{"formula": "cobalt at the coincidence-lattice interface of iridium (111) with the oxygen-terminated (0001) face of α-quartz SiO2", "case": "one solute atom per 0.83 nm², with SiO2 strained -0.4% and -0.4% to fit a 13:4 surface-cell match at 13.9° rotation", "xc": "GGA-PBEsol", "remark": "not checked against measurements; an idealized interface, with no sites tried inside the SiO2; the partner has distorted", "segregation energy from a substitutional site in bulk Ir (negative if bound) (most stable site) [eV]": -0.13}
{"formula": "Ru solute at the Σ9(221)[1-10] STGB in fcc Ir", "case": "A = 0.89 nm² per solute", "xc": "RPBE", "remark": "the same calculation in r2SCAN missed its lab check", "segregation energy from a substitutional site in bulk Ir (negative if bound) (most stable site) [eV]": -0.05}
{"formula": "Al at the Ir(111)/TiN(001) coincidence interface", "case": "on the highest-compression Ir site, 1 solute per 1.02 nm², 16:11 surface-cell ratio, 4.3° in-plane rotation, TiN under 3.6% and 0.3% strain", "xc": "r²SCAN", "remark": "not checked against measurements; an idealized interface, with no sites tried inside the TiN", "segregation energy from a substitutional site in bulk Ir (negative if bound) [eV]": -0.14}
{"formula": "Mo at the Ir(111)/3C-SiC(111) coincidence interface with Si-terminated SiC", "case": "one solute atom per 0.77 nm², with SiC strained 1.9% and 1.9% to fit a 4:3 surface-cell match at 30° rotation", "xc": "GGA-PBEsol", "remark": "not checked against measurements; an idealized interface, with no sites tried inside the SiC", "segregation energy from a substitutional site in bulk Ir (negative if bound) (most stable site) [eV]": -0.06}
{"formula": "Cu at the Ir(111)/α-Al2O3(0001) coincidence interface with Al-terminated α-Al2O3", "case": "most stable interstitial site, one solute atom per 0.77 nm², matched at 3:1 surface cells, rotated by 30°, Al2O3 strained by -1.1% and -1.1%", "xc": "r²SCAN", "remark": "not checked against measurements; an idealized interface, with no sites tried inside the Al2O3; the cell's two interfaces act on each other across the thin layer", "segregation energy from a substitutional site in bulk Ir (negative if bound) [eV]": 0.80}
{"formula": "P at the coincidence-site interface formed by Ir(111) and wurtzite-type AlN(000-1) with N termination", "case": "one solute atom per 0.77 nm², with AlN strained 1% and 1% to fit a 4:3 surface-cell match at 30° rotation", "xc": "RPBE", "remark": "not checked against measurements; an idealized interface, with no sites tried inside the AlN", "segregation energy from a substitutional site in bulk Ir (negative if bound) (most stable site) [eV]": -2.27}